## tetragonal La4ThP5 in I4/m, tetragonal
r²SCAN+rVV10 results
3p-projected electron count per P site in the occupied bands: 3.8
normalized first moment of the occupied P 3p projected density of states about E_F: -2.37 eV

## triclinic CrSO4·5H2O in P-1, triclinic
r²SCAN+U+rVV10 results
3d-projected electron count per Cr site in the occupied bands: 4.4
occupied Cr 3d band center relative to the valence band maximum: -1.77 eV
1s-projected electron count per H site in the occupied bands: 0.3
occupied H 1s band center relative to the valence band maximum: -9.87 eV
3p-projected electron count per S site in the occupied bands: 1.2
occupied S 3p band center relative to the valence band maximum: -8.83 eV

## Na2PdCl6 in P21/c
r2SCAN results
4d-projected electron count per Pd site in the occupied bands: 8.2
occupied Pd 4d band center relative to the valence band maximum: -3.29 eV
3p-projected electron count per Cl site in the occupied bands: 5.4
occupied Cl 3p band center relative to the valence band maximum: -1.37 eV

## Rb2Ag2NpS4 in C2/m
r²SCAN+rVV10 results
4p-projected electron count per Rb site in the occupied bands: 6.0
occupied Rb 4p band center relative to the valence band maximum: -10.95 eV
4d-projected electron count per Ag site in the occupied bands: 9.8
occupied Ag 4d band center relative to the valence band maximum: -3.76 eV
6d-projected electron count per Np site in the occupied bands: 2.3
5f-projected electron count per Np site in the occupied bands: 4.0

## triclinic C28H34N4O4 in P-1, triclinic
r²SCAN+rVV10 results
2p-projected electron count per N site in the occupied bands: 3.3
occupied N 2p band center relative to the valence band maximum: -3.95 eV

## trigonal Cs3Ca2CdF9 in P-3m1, trigonal
r2SCAN results
5p-projected electron count per Cs site in the occupied bands: 5.9
occupied Cs 5p band center relative to the valence band maximum: -4.57 eV
4d-projected electron count per Cd site in the occupied bands: 10
occupied Cd 4d band center relative to the valence band maximum: -4.44 eV
2p-projected electron count per F site in the occupied bands: 5.8
occupied F 2p band center relative to the valence band maximum: -0.94 eV

## orthorhombic Nb2WO7F in Cmmm, orthorhombic
r²SCAN+U results
4d-projected electron count per Nb site in the occupied bands: 2.5
normalized first moment of the occupied Nb 4d projected density of states about E_F: -6.58 eV
5d-projected electron count per W site in the occupied bands: 3.1
normalized first moment of the occupied W 5d projected density of states about E_F: -6.52 eV
2p-projected electron count per O site in the occupied bands: 4.8
normalized first moment of the occupied O 2p projected density of states about E_F: -5.43 eV

## monoclinic Ni4PdSe8 in C2/m, monoclinic
r2SCAN results
3d-projected electron count per Ni site in the occupied bands: 8.6
normalized first moment of the occupied Ni 3d projected density of states about E_F: -2.71 eV
4d-projected electron count per Pd site in the occupied bands: 9.0
normalized first moment of the occupied Pd 4d projected density of states about E_F: -3.39 eV
4p-projected electron count per Se site in the occupied bands: 4.4
normalized first moment of the occupied Se 4p projected density of states about E_F: -3.83 eV

## tetragonal LaIrCuGa2 in P4/nmm, tetragonal
r2SCAN results
5d-projected electron count per La site in the occupied bands: 2.1
normalized first moment of the occupied La 5d projected density of states about E_F: -2.67 eV
4f-projected electron count per La site in the occupied bands: 0.2
normalized first moment of the occupied La 4f projected density of states about E_F: -1.80 eV
5d-projected electron count per Ir site in the occupied bands: 8.0
normalized first moment of the occupied Ir 5d projected density of states about E_F: -2.66 eV

## tetragonal LaScAg2 in P4/mmm, tetragonal
r2SCAN results
4d-projected electron count per Ag site in the occupied bands: 9.7
normalized first moment of the occupied Ag 4d projected density of states about E_F: -5.21 eV

## Y3Ag3TiS8 in R-3m
r2SCAN results
4d-projected electron count per Ag site in the occupied bands: 9.9
occupied Ag 4d band center relative to the valence band maximum: -2.88 eV
4d-projected electron count per Y site in the occupied bands: 1.8
3d-projected electron count per Ti site in the occupied bands: 2.5
occupied Ti 3d band center relative to the valence band maximum: -3.08 eV
3p-projected electron count per S site in the occupied bands: 4.8

## monoclinic C4H3N5 in P2_1/c, monoclinic
r²SCAN+rVV10 results
2p-projected electron count per C site in the occupied bands: 2.7
occupied C 2p band center relative to the valence band maximum: -4.99 eV
1s-projected electron count per H site in the occupied bands: 0.7
occupied H 1s band center relative to the valence band maximum: -5.70 eV
2p-projected electron count per N site in the occupied bands: 3.3
occupied N 2p band center relative to the valence band maximum: -3.91 eV

## tetragonal CrPt2Au in P4/mmm, tetragonal
r2SCAN results
3d-projected electron count per Cr site in the occupied bands: 4.9
normalized first moment of the occupied Cr 3d projected density of states about E_F: -1.84 eV
5d-projected electron count per Pt site in the occupied bands: 9.0
normalized first moment of the occupied Pt 5d projected density of states about E_F: -3.19 eV
5d-projected electron count per Au site in the occupied bands: 9.6
normalized first moment of the occupied Au 5d projected density of states about E_F: -4.75 eV

## orthorhombic CoSbS3 in Pnma, orthorhombic
r2SCAN results
3d-projected electron count per Co site in the occupied bands: 7.6
occupied Co 3d band center relative to the valence band maximum: -1.91 eV
5s-projected electron count per Sb site in the occupied bands: 1.8
occupied Sb 5s band center relative to the valence band maximum: -8.79 eV
5p-projected electron count per Sb site in the occupied bands: 2.4
3p-projected electron count per S site in the occupied bands: 4.5

## monoclinic YMg3Ag in P2_1/m, monoclinic
r2SCAN results
4d-projected electron count per Y site in the occupied bands: 2.5
normalized first moment of the occupied Y 4d projected density of states about E_F: -1.60 eV
4d-projected electron count per Ag site in the occupied bands: 9.8
normalized first moment of the occupied Ag 4d projected density of states about E_F: -5.55 eV

## rhombohedral YCoRu2Ga4 in R-3m, rhombohedral
r2SCAN results
4s-projected electron count per Ga site in the occupied bands: 1.0
normalized first moment of the occupied Ga 4s projected density of states about E_F: -7.15 eV
4p-projected electron count per Ga site in the occupied bands: 2.1
normalized first moment of the occupied Ga 4p projected density of states about E_F: -3.61 eV

## monoclinic Pb2ZnCl6 in C2/c, monoclinic
r²SCAN+rVV10 results
6s-projected electron count per Pb site in the occupied bands: 2.0
occupied Pb 6s band center relative to the valence band maximum: -5.94 eV
6p-projected electron count per Pb site in the occupied bands: 1.2
3d-projected electron count per Zn site in the occupied bands: 10
occupied Zn 3d band center relative to the valence band maximum: -5.22 eV
3p-projected electron count per Cl site in the occupied bands: 5.5

## orthorhombic IrGe2 in Cmce, orthorhombic
r2SCAN results
5d-projected electron count per Ir site in the occupied bands: 8.0
normalized first moment of the occupied Ir 5d projected density of states about E_F: -3.31 eV
4s-projected electron count per Ge site in the occupied bands: 1.4
normalized first moment of the occupied Ge 4s projected density of states about E_F: -8.86 eV
4p-projected electron count per Ge site in the occupied bands: 2.6
normalized first moment of the occupied Ge 4p projected density of states about E_F: -4.14 eV

## orthorhombic K2SrCdBi2 in Pmc2_1, orthorhombic
r²SCAN+rVV10 results
3p-projected electron count per K site in the occupied bands: 6.0
occupied K 3p band center relative to the valence band maximum: -15.16 eV
4d-projected electron count per Cd site in the occupied bands: 10
occupied Cd 4d band center relative to the valence band maximum: -8.76 eV
6s-projected electron count per Bi site in the occupied bands: 1.8
occupied Bi 6s band center relative to the valence band maximum: -10.22 eV

## orthorhombic Sc5Ga2Bi2 in Cmce, orthorhombic
r2SCAN results
6s-projected electron count per Bi site in the occupied bands: 1.7
normalized first moment of the occupied Bi 6s projected density of states about E_F: -11.33 eV
6p-projected electron count per Bi site in the occupied bands: 4.0
normalized first moment of the occupied Bi 6p projected density of states about E_F: -2.84 eV

## C18H24CdN10O6 in P-1
r²SCAN+rVV10 results
4d-projected electron count per Cd site in the occupied bands: 10
occupied Cd 4d band center relative to the valence band maximum: -6.42 eV
2p-projected electron count per C site in the occupied bands: 2.8
occupied C 2p band center relative to the valence band maximum: -5.03 eV
2p-projected electron count per O site in the occupied bands: 4.5
occupied O 2p band center relative to the valence band maximum: -3.33 eV

## rhombohedral Bi2Te2S in R3m, rhombohedral
r²SCAN+rVV10 results
6s-projected electron count per Bi site in the occupied bands: 2.0
occupied Bi 6s band center relative to the valence band maximum: -10.60 eV
6p-projected electron count per Bi site in the occupied bands: 2.5
5s-projected electron count per Te site in the occupied bands: 1.9
occupied Te 5s band center relative to the valence band maximum: -10.62 eV
5p-projected electron count per Te site in the occupied bands: 4.3

## Ba2Au4Sn3Ge in P-4m2
r2SCAN results
5p-projected electron count per Ba site in the occupied bands: 6.0
normalized first moment of the occupied Ba 5p projected density of states about E_F: -13.63 eV
5d-projected electron count per Au site in the occupied bands: 9.7
normalized first moment of the occupied Au 5d projected density of states about E_F: -4.82 eV
5s-projected electron count per Sn site in the occupied bands: 1.7
normalized first moment of the occupied Sn 5s projected density of states about E_F: -7.30 eV

## hcp Sm in P63/mmc
r2SCAN results
5d-projected electron count per Sm site in the occupied bands: 2.1
normalized first moment of the occupied Sm 5d projected density of states about E_F: -1.00 eV